With r2SCAN+rVV10, we obtain for a tetragonal P4mm BaTiO₃(001) ferroelectric capacitor with Au(001) electrodes under short-circuit boundary conditions (17 cation planes thick, ending in TiO2, fcc Au strained to fit the film, abrupt single-domain model) (remark: not checked against measurements) a minimum principal strain of the electrode matched to the film (tensile positive) of -3.6 % and a major principal strain imposed on the electrode to fit the film (positive in tension) of -3.6 %. Calculations on a w-Al₀.₆₇Sc₀.₃₃N(0001) capacitor (Ir(110) electrodes, shorted, V = 0) (monodomain ferroelectric 8 cation layers thick, fcc Ir strained to be commensurate with it, less abundant cation ordered into zigzag chains, sharp interfaces) with r2SCAN+rVV10 (remark: not checked against measurements) yield a minimum principal strain of the electrode matched to the film (tensile positive) of -4.4 % and a major principal strain imposed on the electrode to fit the film (positive in tension) of 3.6 %. With r2SCAN+rVV10, we obtain for a shorted capacitor of wurtzite Al0.67Sc0.33N (0001) between Ti-ended TiN(111) electrodes (8 cation planes thick, ordered alloy with zigzag chains of the rarer cation, at +1% biaxial strain, rock-salt TiN strained to fit the film, abrupt single-domain model) (remark: not checked against measurements) a minimum principal strain of the electrode matched to the film (tensile positive) of -4.7 % and a major principal strain imposed on the electrode to fit the film (positive in tension) of -4.2 %.